Computed values

Crystal  Space group  Functional  Remark  Magnetic moment [μ_B/atom]
GdPt2Si2  P4/nmm  r²SCAN+rVV10  the magnetic order is undecided  0.00
W₂ZnCuO₈  P1̄  r²SCAN+U  the magnetic order is undecided  0.08
DyLaO₃  Pnma  r²SCAN+rVV10  4f moments left out  0.00
GaNiV₂  F4̄3m  DFT-r2SCAN  the magnetic order is undecided  0.00
In3Te2  P-3m1  DFT-r2SCAN  -  0.00
SnAlNi₁₄  P4/mmm  DFT-r2SCAN  the magnetic order is undecided  0.50
Rb3Ga2As2  R-3m  vdW-DF-cx  -  0.00
CClF3  Cmc21  rev-vdW-DF2  -  0.00
BiRbSiS₄  P2₁/c  DFT-r2SCAN  -  0.00
AlNi₃O₆  P2₁/m  DFT-r2SCAN  -  0.00
CoGeS  Pbca  DFT-r2SCAN  -  0.00
V₂MgCuO₇  Cc  r²SCAN+U  -  0.00